[rev-vdW-DF2] the reaction SiBr3I* → SiBr2I* + Br* on Si-terminated Mo5Si3(110) (remark: DFT didn't follow the whole path): r(Si···Br) of the scissile bond in the transition structure = 2.29 Å, imaginary frequency of the transition state (magnitude, rigid slab) = 29 1/cm, transition-state net Bader charge of the adsorbate = -0.29 e, ZPE correction to the forward barrier = -0.01 eV
[rev-vdW-DF2] the reaction SiBrN(CH3)2* → SiN(CH3)2* + Br* on Mo/Si-terminated tetragonal MoSi2(110) (remark: the saddle has no imaginary mode on a rigid slab): r(Si···Br) of the scissile bond in the transition structure = 2.89 Å, transition-state net Bader charge of the adsorbate = -0.28 e, ZPE correction to the forward barrier = -0.05 eV
[rev-vdW-DF2] decomposition of surface-bound SiBr2Cl2 to surface-bound SiBrCl2 and Br on Si-terminated ZrSi2(021) (c < a < b) (remark: DFT didn't follow the whole path): r(Si···Br) of the scissile bond in the transition structure = 2.28 Å, imaginary frequency of the transition state (magnitude, rigid slab) = 69 1/cm, transition-state net Bader charge of the adsorbate = -0.17 e, ZPE correction to the forward barrier = -0.02 eV